First-principles data

(110) face of germanium capped with chlorine atoms, neutral As atom on Ge's site, 1.36 nm² cell / HSE06-D3(BJ)//r2SCAN+rVV10 (remark: r2SCAN+rVV10 missed its lab check; includes the strain of a crowded layer; its electronic state is in doubt) / segregation energy from the sixth atomic layer to the second atomic layer, negative if favourable 0.00 eV / segregation energy from the sixth atomic layer to the third atomic layer, negative if favourable -0.06 eV
β-Ga₂O₃, Li replacing Ga neighboring the H interstitial, charge +1, spin 1, on the Ga site with 4 O at a mean 1.84 Å, about Cs symmetry, nucleus: H with 1 O at 0.97 Å, part of the defect, 3.39 Å from the atom with the most spin / DD-PBE0 on HSE06 geometries / isotropic ¹H HFCC a_iso -0.25 MHz / T(¹H) (A∥ = A_iso + 2T) 1.12 MHz / local spin population from Voronoi analysis 0.000 electrons
SiH₂I adsorbate on delta-Ni₂Si(100) indexed with b < a < c, Ni termination, precovered with CH₂CHCH₂ at 2.9 nm⁻², 1.05 nm² cell / optB88-vdW//rev-vdW-DF2 (remark: the same calculation in rev-vdW-DF2 missed its lab check on clean surfaces; a pose with a barely broken bond is lower; an adsorbed state may be short-lived) / adsorption energy difference from the bare surface (positive if weaker) 0.88 eV
an extra Be atom in amorphous Ru72B28, relaxed from the largest voids, mean over sites / DFT (r2SCAN) (remark: a learned potential made the glass) / local magnetic moment of Be in the relaxed position 0 μ_B / nearest-neighbor distance of Be in the relaxed structure 2.07 Å
hexagonal ZrB₂ (space group P6/mmm), Mn in solid solution, rich limits set by the pure elements or spontaneous vacancies, ignoring other compounds / DFT (r2SCAN) (remark: not checked against measurements; may not be converged with the cell's size; this route is in doubt) / equilibrium E_a for interstitial diffusion from the ground-state site, Zr-rich 6.59 eV / equilibrium E_a for interstitial diffusion from the ground-state site, B-rich 9.79 eV
Li_i in amorphous Ni₆₀Nb₄₀, relaxed from the largest voids, mean over sites / RPBE on r2SCAN geometries (remark: the same calculation in r2SCAN missed its lab check; a learned potential made the glass; some hops don't start from their lowest state; single hops understate the barrier to diffusion) / lowest single-hop migration barrier 0.92 eV
pristine (11̄02) face of the α polymorph of Al₂O₃, ordered monolayer of the amine C10H6F17N (R-NH2 → RNH2*, R = 1H,1H,2H,2H-perfluorodecyl), 2.74 molecules per nm², 2 per cell / rev-vdW-DF2 (remark: this kind of calculation missed its lab check) / height of the monolayer's topmost atom above that of the uncoated surface, excluding hydrogen atoms 11.0 Å
intermediate in the aqueous oxidation of the Si-H bond of Si(SiH3)F2-H (a cluster model of silicon) by peracetic acid with HF, 3 further explicit waters, etchant at 1 mol/L, its parts already together, multistep oxidation; at this point: adduct / B3LYP-D4/C-PCM / silicon–hydrogen separation along the bond to the leaving group 1.484 Å / Si–O distance to the incoming group 1.863 Å / new bond–leaving group bond angle 81 °